First-principles data

Task: estimate the harmonic transition-state theory on rev-vdW-DF2 result for the elementary step RuO(CH$_2$CHCHCH$_2$)* + * → Ru(CH$_2$CHCHCH$_2$)* + O* on Ru(0001) (remark: this method missed its lab check on barriers).
Answer: lg(k$_{fwd}$/s⁻¹) at 200 °C 9.9, lg(k$_{fwd}$/s⁻¹) at 300 °C 10.4, lg(k$_{fwd}$/s⁻¹) at 400 °C 10.8 and log10 of the site-normalized backward rate constant in s⁻¹ at unit coverages, 300 °C 8.6

Task: estimate the harmonic transition-state theory on r2SCAN+rVV10//rev-vdW-DF2 result for the reaction MoH2Cp2* + H* → MoHCp2* + H2* on Mo(110) (remark: the same calculation in rev-vdW-DF2 missed its lab check on barriers; only an estimate, as no saddle converged).
Answer: log10 of the forward rate constant in site⁻¹ s⁻¹ at 200 °C and unit coverages -4.0, log10 of the forward rate constant in site⁻¹ s⁻¹ at 300 °C and unit coverages -0.6, log10 of the forward rate constant in site⁻¹ s⁻¹ at 400 °C and unit coverages 1.8 and log10 of the site-normalized backward rate constant in s⁻¹ at unit coverages, 300 °C -9.8

Q: What does harmonic transition-state theory on r2SCAN+rVV10//rev-vdW-DF2 give for the reaction Rh(acac)(cod)* → Rh(CH3C(O)CHC(CH2)O)(cod)* + H* on Rh(111) precovered with 10.2 Si per nm² (1.57 nm² cell, acac: acetylacetonate, cod: 1,5-cyclooctadiene) (remark: the same calculation in rev-vdW-DF2 missed its lab check on clean surfaces' barriers; a bond is so stretched that an adsorbate may be little more than its pieces; an adsorbed state may be short-lived; the barrier may be far too high, as the path may not begin at the reactant's lowest pose; only an estimate, as no saddle converged; the slab's lower magnetic state isn't used; may be too fast, as any rise to the separated fragments isn't counted)?
A: The lg(k$_{fwd}$/s⁻¹) at 200 °C is 0.3, the lg(k$_{fwd}$/s⁻¹) at 300 °C is 2.4 and the lg(k$_{fwd}$/s⁻¹) at 400 °C is 3.8.

Q: What does harmonic transition-state theory on optB88-vdW//rev-vdW-DF2 give for SiClCH3* → SiCH3* + Cl* on Ir(111) (remark: the same calculation in rev-vdW-DF2 missed its lab check on barriers)?
A: The lg(k$_{fwd}$/s⁻¹) at 200 °C is 11.3, the lg(k$_{fwd}$/s⁻¹) at 300 °C is 11.6, the lg(k$_{fwd}$/s⁻¹) at 400 °C is 11.8 and the log10 of the site-normalized backward rate constant in s⁻¹ at unit coverages, 300 °C is 10.2.